First-principles data

Q: What does r2SCAN meta-GGA give for GeSiO4 [F-43m] (on the lattice of SnSiO4)?
A: The CBM effective mass is 0.39 m0.

Q: What does DFT (PBE) give for alpha-Rh2O3 ((0001) plane strained biaxially by +3%) (remark: doubtful: the gap is so narrow that the bands may be inverted)?
A: The CBM effective mass is 1.95 m0.

Q: What does DFT (PBEsol) give for cubic perovskite AlLaO3 (under uniaxial strain of +2% in the [110] direction)?
A: The CBM effective mass is 0.51 m0.

Q: What does DFT (PBEsol) give for Sc3InAlN5 [R3m] (+1% biaxial strain in the (0001) plane)?
A: The CBM effective mass is 0.38 m0.

Task: estimate the DFT (PBE) result for Al3YO6 [C2/m, monoclinic].
Answer: CBM effective mass 0.39 m0

Task: estimate the r2SCAN meta-GGA result for Ge3Si11 [Imm2].
Answer: CBM effective mass 0.28 m0

Q: What does DFT (PBE) give for Al12P6As3BiSb2 [P1, triclinic] (remark: doubtful)?
A: The CBM effective mass is 0.33 m0.

Task: estimate the WC result for Sc2BN3 [P3m1, trigonal].
Answer: CBM effective mass 0.29 m0

Task: estimate the TPSS result for ZrSiC2 [P63mc] (+2.4% biaxial strain in the (0001) plane).
Answer: CBM effective mass 0.51 m0

Q: What does r²SCAN+D3(BJ)-ATM give for HfMgSi2O7 [C2, monoclinic]?
A: The CBM effective mass is 0.73 m0.

Task: estimate the DFT (PBE) result for ZnGaAlO4 [R3m, rhombohedral] (under uniaxial strain of -1.5% in the [11-20] direction).
Answer: CBM effective mass 0.26 m0

Task: estimate the DFT (PBE) result for NaCrO2 [C2/m] (remark: doubtful).
Answer: CBM effective mass 1.71 m0